{"formula": "amorphous ternary oxide containing indium and zinc in a mole ratio of 2 to 1", "case": "O atom (bonded to 2 In and 1 Zn; 2.75 Å from the defect) at interstitial H (charge -1; as H on metal; nearest metals Zn at 1.7 Å, In at 2.1 Å, In at 2.2 Å, In at 3.0 Å and In at 3.0 Å)", "xc": "HSE06 on r2SCAN geometries", "remark": "such values missed their lab check; a learned potential made the glass; usually not the lowest form at this charge", "quadrupole coupling C_Q of ¹⁷O [MHz]": 4.92}
{"formula": "amorphous In-Zn oxide (In:Zn = 5:1)", "case": "O atom (bonded to 3 In; 3.31 Å from the defect) at an O vacancy (charge 0; the missing O was bonded to 3 In; nearest metals In at 1.6 Å, In at 1.9 Å, In at 2.1 Å, In at 3.6 Å and In at 3.6 Å)", "xc": "HSE06 on r2SCAN geometries", "remark": "such values missed their lab check; a learned potential made the glass", "quadrupole coupling C_Q of ¹⁷O [MHz]": 5.11}
{"formula": "amorphous In-Ga-Zn oxide (In:Ga:Zn = 2:3:1)", "case": "O atom (bonded to 1 In, 2 Ga and 1 Zn at 1.91 to 2.22 Å), defect-free, quenched sample 7", "xc": "HSE06 on r2SCAN geometries", "remark": "such values missed their lab check; a learned potential made the glass; the sign means little, as η is near 1", "quadrupole coupling C_Q of ¹⁷O [MHz]": 2.86}
{"formula": "amorphous ternary oxide containing indium and gallium in a mole ratio of 2 to 1", "case": "O atom (bonded to 2 In and 1 Ga; 3.26 Å from the defect) at an O vacancy (charge 0; the missing O was bonded to 2 In and 2 Ga; nearest metals Ga at 1.6 Å, Ga at 1.7 Å, In at 2.6 Å, In at 2.8 Å and Ga at 3.4 Å)", "xc": "HSE06 on r2SCAN geometries", "remark": "such values missed their lab check; a learned potential made the glass; includes a lasting rearrangement of the glass", "quadrupole coupling C_Q of ¹⁷O [MHz]": 6.20}
{"formula": "amorphous In-Ga-Zn oxide (In:Ga:Zn = 3:2:1)", "case": "O atom (bonded to 2 In and 2 Zn at 2.03 to 2.23 Å), defect-free, quenched sample 5", "xc": "r2SCAN", "remark": "such values missed their lab check; a learned potential made the glass", "quadrupole coupling C_Q of ¹⁷O [MHz]": -3.49, "field-gradient asymmetry η": 0.39}
{"formula": "amorphous ternary oxide containing gallium and zinc in a mole ratio of 1 to 1", "case": "O atom (neighbours Ga at 1.91 Å (which has 4 O), Zn at 1.96 Å (3 O), Zn at 2.07 Å (4 O), Zn at 2.14 Å (4 O); 3.06 Å from the defect) at an O vacancy with one H 2.2 Å away (charge -1; as H on metal; the missing O was bonded to 1 Ga and 3 Zn; the metals nearest to the vacant site are Ga at 1.5 Å, Zn at 1.7 Å, Zn at 1.8 Å, Zn at 2.0 Å and Ga at 3.3 Å)", "xc": "r2SCAN", "remark": "such values missed their lab check; a learned potential made the glass; metals trap two of the electrons", "quadrupole coupling C_Q of ¹⁷O [MHz]": 1.74, "field-gradient asymmetry η": 0.36}
{"formula": "amorphous ternary oxide containing indium and gallium in a mole ratio of 1 to 5", "case": "O atom (bonded to 1 In and 2 Ga; 3.74 Å from the defect) at an O vacancy (charge 0; the missing O was bonded to 3 Ga; nearest metals Ga at 1.5 Å, Ga at 1.5 Å, Ga at 3.4 Å, Ga at 3.7 Å and Ga at 3.7 Å)", "xc": "HSE06 on r2SCAN geometries", "remark": "such values missed their lab check; a learned potential made the glass; includes a lasting rearrangement of the glass; the sign means little, as η is near 1", "quadrupole coupling C_Q of ¹⁷O [MHz]": 4.34}
{"formula": "amorphous phase of In-Ga-Zn-O with 1:4:1 cation stoichiometry", "case": "O atom (bonded to 3 Ga at 1.85 to 2.09 Å) (the higher in coupling of 2 such), pristine, quenched model 8", "xc": "r2SCAN", "remark": "such values missed their lab check; a learned potential made the glass", "quadrupole coupling C_Q of ¹⁷O [MHz]": 4.37, "field-gradient asymmetry η": 0.28}
{"formula": "amorphous In-Ga oxide (In:Ga = 1:2)", "case": "O atom (bonded to 1 In and 2 Ga; 3.44 Å from the defect) at interstitial H (charge -1; as a hydroxyl; nearest metals Ga at 2.5 Å, Ga at 2.5 Å, Ga at 2.5 Å, Ga at 2.6 Å and In at 2.8 Å)", "xc": "LAK on r2SCAN geometries", "remark": "such values missed their lab check; a learned potential made the glass; metals trap two of the electrons, and in HSE06 such forms are almost never as stable as charge +1; includes a lasting rearrangement of the glass", "quadrupole coupling C_Q of ¹⁷O [MHz]": 4.68}
{"formula": "underdense amorphous InGaZnO4 of density 4.75 g/cm³", "case": "O atom (bonded to 1 Ga and 2 Zn; 2.50 Å from the defect) at an O vacancy (charge +2; the missing O was bonded to 1 In and 3 Zn; nearest metals Zn at 2.0 Å, Zn at 2.5 Å, In at 2.5 Å, Zn at 2.9 Å and Zn at 3.2 Å)", "xc": "r2SCAN", "remark": "such values missed their lab check; a learned potential made the glass", "quadrupole coupling C_Q of ¹⁷O [MHz]": 4.50, "field-gradient asymmetry η": 0.83}
{"formula": "amorphous Ga-Zn oxide (Ga:Zn = 2:1)", "case": "O atom (bonded to 2 Ga; 3.20 Å from the defect) at an O vacancy holding one H (charge +1; as H on metal; the missing O was bonded to 3 Ga; nearest metals Ga at 1.8 Å, Ga at 1.9 Å, Ga at 2.9 Å, Ga at 3.5 Å and Zn at 3.5 Å)", "xc": "r2SCAN", "remark": "such values missed their lab check; a learned potential made the glass", "quadrupole coupling C_Q of ¹⁷O [MHz]": 4.98, "field-gradient asymmetry η": 0.67}
{"formula": "amorphous ternary oxide containing indium and zinc in a mole ratio of 1 to 2", "case": "O atom (bonded to 2 In and 1 Zn; to 3 In and 1 Zn without the defect; 2.79 Å from the defect) at an O vacancy (charge +2; the missing O was bonded to 2 In and 2 Zn; nearest metals Zn at 1.7 Å, In at 2.2 Å, In at 2.3 Å, Zn at 2.9 Å and Zn at 3.2 Å)", "xc": "LAK on r2SCAN geometries", "remark": "such values missed their lab check; a learned potential made the glass", "quadrupole coupling C_Q of ¹⁷O [MHz]": 2.40}